Computed values

Q: What does r²SCAN give for rhombohedral Ta₂Nb₃Ru₃ (R3m, rhombohedral)?
A: The states at Fermi level with spin-orbit coupling is 0.37 per eV per atom and the cohesive energy with spin-orbit coupling is 6.89 eV/atom.

Task: estimate the r²SCAN result for tetragonal RbInSn (P4/nmm, tetragonal).
Answer: states at Fermi level with spin-orbit coupling 0.22 per eV per atom

Task: estimate the r2SCAN+rVV10 result for monoclinic Ca₃BiP (P2/m, monoclinic).
Answer: states at Fermi level with spin-orbit coupling 0.018 per eV per atom

Task: estimate the r²SCAN result for tetragonal TiMnCo₂Pt₂Al₂ (P4̄m2, tetragonal).
Answer: states at Fermi level with spin-orbit coupling 0.26 per eV per atom and cohesive energy with spin-orbit coupling 5.11 eV/atom

Q: What does r²SCAN give for SrPdAuGa2 (I-4m2)?
A: The states at Fermi level with spin-orbit coupling is 0.40 per eV per atom.

Q: What does r²SCAN give for hexagonal ThHg₂ (P6₃/mmc, hexagonal)?
A: The states at Fermi level with spin-orbit coupling is 0.23 per eV per atom.

Task: estimate the r²SCAN result for orthorhombic Mg₂PtZn (Pmmn, orthorhombic).
Answer: states at Fermi level with spin-orbit coupling 0.35 per eV per atom and cohesive energy with spin-orbit coupling 3.05 eV/atom

Q: What does r²SCAN give for rhombohedral MnPd₂Sn₄ (R3̄m, rhombohedral)?
A: The states at Fermi level with spin-orbit coupling is 0.36 per eV per atom.